Within r2SCAN+U, tetragonal Cl6 Pd1 Ti1 (I4_122, #98) is found to have a V/N of 35.2 Å3/atom. Within DFT (r2SCAN), triclinic B3 Gd2 Li1 O10 Si1 (P-1, #2) is found to have a V/N of 9.6 Å3/atom. monoclinic O3 Si1 Sn1 (P2/c, #13) was studied in DFT (r2SCAN) (remark: with spin-orbit coupling), where its ΔE vs. competing phases equals 41 meV per atom. monoclinic Ag1 Au7 Be4 O16 (C2/m, #12) was studied in r2SCAN+rVV10, where its V/N equals 12.0 Å3/atom. Within DFT (PBEsol), monoclinic K1 N6 P1 Si2 Sr2 (P2_1/c, #14) is found to have a computed Eg of 3.34 eV. Within r2SCAN+rVV10, monoclinic Se4 Sn5 (P2_1/c, #14) is found to have a magnetization M of 0.00 μB/atom. Within the study of doping limits (r2SCAN+rVV10, against HSE06's band edges), hexagonal As1 Na3 (P6_3/mmc, #194) is found to have an EC − EF at the n-type doping limit of -0.93 eV. Within DFT (r2SCAN), rhombohedral Hf2 N3 Zn1 (R3m, #160) is found to have a density of 10.78 g/cm3, a ΔE vs. competing phases of 110 meV per atom, a cohesive energy per atom of 6.17 eV per atom and an electronic DOS g(EF) of 0.18 per eV per atom. TlCo3S5 (C2/m) was studied in r2SCAN+rVV10 (remark: with spin-orbit coupling), where its ΔE vs. competing phases equals 31 meV per atom. Within DFT (r2SCAN), tetragonal Ba1 Li2 O7 Ta2 (I4/mmm, #139) is found to have a shear elastic modulus of 84 GPa and a Young's modulus of elasticity of 204 GPa. cubic In1 Mg1 Ni1 Rh1 (F-43m, #216) was studied in DFT (r2SCAN), where its magnetization M equals 0.00 μB/atom. Within DFT (r2SCAN), tetragonal Ge1 O12 Sr4 Ti3 (P4/m, #83) is found to have a heat of formation of -3.21 eV per atom. AgNi2CoO6 (C2/m) was studied in r2SCAN+U+rVV10, where its K0 equals 110 GPa. Within hybrid DFT (HSE06), monoclinic Cs2 Cu1 Li1 O28 Ta8 Y4 (P2, #3) is found to have a heat of formation of -2.98 eV per atom. Within band alignment in G0W0 (on r2SCAN's bands), a (001)-oriented surface of triclinic Al1 O14 P4 V1 (P-1, #2) (remark: about 1.7 eV less on a face of like energy) is found to have an E_vac − E_VBM at the G0W0 level of 11.69 eV and an EA (G0W0, most stable surface) of 8.10 eV. Within DFT (r2SCAN), orthorhombic Nd8 O32 Si1 V7 (I222, #23) is found to have a density of 4.91 g/cm3 and a ΔE vs. competing phases of 28 meV per atom.